Q: What does r²SCAN give for LaCu3O4 (110) (space group Pm-3n, cubic)?
A: The surface energy σ is 0.9 J m-2.

Q: What does r²SCAN give for the (111) surface of Ca3N2 (space group Ia-3)?
A: The surface energy σ is 0.8 J m-2.

Q: What does r²SCAN give for PtSnO4 (100) (space group P2_12_12, orthorhombic)?
A: The surface energy σ is 1.8 J m-2.

Task: estimate the r2SCAN+rVV10 result for AgInSnSe4 (001) (space group I-4, tetragonal).
Answer: surface energy σ 0.3 J m-2

Task: estimate the r²SCAN result for ZnBe2Te3 (21-30) (space group P6_3mc, hexagonal).
Answer: surface energy σ 0.4 J m-2

Task: estimate the r2SCAN+rVV10 result for the (011) surface of RaPrCuS3 (space group Pnma).
Answer: surface energy σ 0.8 J m-2

Q: What does r²SCAN give for the (110) surface of NaCoPtO4 (space group Imma) (no spin)?
A: The surface energy σ is 1.3 J m-2.

Q: What does r2SCAN+U give for LiLuMo3O8 (0001) (space group P6_3mc, hexagonal) (remark: may be polar)?
A: The surface energy σ is 1.7 J m-2.

Task: estimate the r²SCAN result for the (101) surface of MoSi2 (space group Fddd).
Answer: surface energy σ 1.9 J m-2

Q: What does r2SCAN+rVV10 give for the (021) surface of Li2B (space group Cmcm)?
A: The surface energy σ is 0.4 J m-2.

Task: estimate the r²SCAN result for TiWB2 (001) (space group Amm2, orthorhombic).
Answer: surface energy σ 3.8 J m-2

Q: What does r2SCAN+rVV10 give for the (10-14) surface of CdSnI6 (space group R3) (remark: may be polar)?
A: The surface energy σ is 0.2 J m-2.